YCu₃Ti₄O₁₂ (space group Im3̄, No. 204), V_O⁰ center | r2SCAN+U | change in total supercell magnetisation on introducing a vacancy -2 μ_B
Ba₂AlSe₃ (space group R3̄c, No. 167), V_Se⁰ center | r2SCAN+rVV10 | change in total supercell magnetisation on introducing a vacancy 0.00 μ_B
Na₃Li₄SrAg₂Mg₂Te₈ (space group C2/m, No. 12), V_Ag⁰ center | r2SCAN meta-GGA | change in total supercell magnetisation on introducing a vacancy 0.00 μ_B
Sr2Ca4Zn2As2Se5 (space group R-3m), neutral Se vacancy | r2SCAN+rVV10 | change in total supercell magnetisation on introducing a vacancy 0.00 μ_B
Ca₃CdZnAs₂Se₂ (space group R3m, No. 160), V_Se⁰ center | r2SCAN+rVV10 | change in total supercell magnetisation on introducing a vacancy 0.00 μ_B
Fe₂VSi (space group P4₂/mmc, No. 131), Vac_Fe⁰ center | r2SCAN meta-GGA | change in total supercell magnetisation on introducing a vacancy -3.14 μ_B
BiReO4 (space group Cmcm), neutral O vacancy | r2SCAN meta-GGA | change in total supercell magnetisation on introducing a vacancy 0.00 μ_B
Zr3TeO8 (space group Pca21), neutral Zr vacancy | r2SCAN meta-GGA | change in total supercell magnetisation on introducing a vacancy 0.00 μ_B
Sr₃PbSe₄ (space group Pm3̄m, No. 221), V_Se⁰ center | r2SCAN+rVV10 | change in total supercell magnetisation on introducing a vacancy 0.00 μ_B
K2Sc3InSe6 (space group C2/m), neutral Se vacancy | r2SCAN meta-GGA | change in total supercell magnetisation on introducing a vacancy 0.00 μ_B
NaY₇Ag₂Si₆As₄ (space group Cm, No. 8), V_Y⁰ center | r2SCAN meta-GGA | change in total supercell magnetisation on introducing a vacancy 0.00 μ_B
Y5Ru2Sb (space group I4/mcm), neutral Sb vacancy | r2SCAN meta-GGA | change in total supercell magnetisation on introducing a vacancy 0.00 μ_B
KScSe2 (space group R-3m), neutral Se vacancy | r2SCAN meta-GGA | change in total supercell magnetisation on introducing a vacancy 0.94 μ_B
SrHf2O5 (space group Amm2), neutral O vacancy | r2SCAN meta-GGA | change in total supercell magnetisation on introducing a vacancy 2 μ_B
Pt3Cd7 (space group R3), neutral Pt vacancy | r2SCAN meta-GGA | change in total supercell magnetisation on introducing a vacancy 0.00 μ_B
SrPd₃S₄ (space group Pm3̄n, No. 223), V_S⁰ center | r2SCAN meta-GGA | change in total supercell magnetisation on introducing a vacancy 0.00 μ_B